DFT results

Calculations on Mn$_{2}$AsTe$_{2}$ (space group R$\bar{3}$m) with r2SCAN+rVV10 yield a product of resistivity and electron mean free path along the least favourable axis of 26.5 ×10⁻¹⁶ Ω m² and a spin polarisation of the current of 66 %.
With r2SCAN+SOC, we obtain for Zn$_{2}$SnS$_{4}$ (space group I$\bar{4}$2m) a Δ$_{SO}$ of 0.064 eV, a valence-band spin splitting Δ$_{v}$ of 0.00 meV, a linear-in-k valence-band spin-splitting parameter of 0.07 eV Å and a CB spin splitting of 0.00 meV.